Calculated properties

Calculations on a Mo atom (in Cl3Mo; bonded to 3 Cl, and to 3 Si of the surface) of reacted MoCl5 (split into Cl3Mo (on Si) and 2 × Cl (on Si)) on bare (100)-oriented silicon surface with asymmetric dimers in a primitive (2×2) pattern (coverage 0.85 per nm²) with r²SCAN+rVV10 (remark: other products may be lower) yield a shortest Mo–Cl bond length of 2.27 Å, a d_max(Mo–Cl) of 2.62 Å, a closest Mo–Si contact distance to the surface of 2.50 Å, a d_max(Mo–Si_surf) of 2.67 Å and a Δz above the uppermost heavy atom of the adsorbate-free surface of 1.3 Å.
With r²SCAN+rVV10, we obtain for a Mo atom (bonded to 5 Cl, and to 3 Rh of the surface) of intact adsorbed MoCl5 on clean Rh(111) (coverage 1.01 per nm²) (remark: includes a rearrangement of the slab) a shortest Mo–Cl bond length of 2.33 Å, a d_max(Mo–Cl) of 2.59 Å, a closest Mo–Rh contact distance to the surface of 2.42 Å, a d_max(Mo–Rh_surf) of 2.84 Å and a Δz above the uppermost heavy atom of the adsorbate-free surface of 2.2 Å.